Computed values

formula	symmetry	case	experiment	theory	remark	calculated energy gap [eV]
Zn5STe4	R3m	+1.12% shear strain between [11-20] and [0001]	-	hybrid DFT (HSE06)	-	1.47
AgBa2Br5	C2/c	-	-	M06-SX	-	3.92
LiCd2GaS4	I-42m	-1.5% biaxial strain in the (001) plane	-	HSE03	-	2.83
Hf2RhAu3	P4mm	+1% uniaxial strain along [110], other dimensions held	-	DFT (LDA)	-	0.00
Rb2Ag2SeTe	P-6m2	-1% biaxial strain in the (10-10) plane	-	hybrid DFT (HSE06)	-	0.67
beta-SeO2	-	+1.6% biaxial strain in the (001) plane	-	HSE06+D3(BJ)	-	5.14
HfSnS2Se2	Cm	-	-	r2SCAN+D3(BJ)	doubtful: the gap is so narrow that the bands may be crossed or inverted	0.12
KLi3O2	Pn-3m	-	-	DSH	-	5.65
Sc2S3	C2/m	-	Sc2S3 (Fddd): band gap = 2.8 eV	M08-HX	-	4.32
NbV3Au4	I4/mmm	-	-	DFT (PBEsol)	doubtful	0.00
HfW2C3	P-3m1	on the lattice of HfNb2C3	-	HISS+SOC	-	0.00
Al3P2As	P6_3mc	-	-	hybrid DFT (HSE06)	-	2.39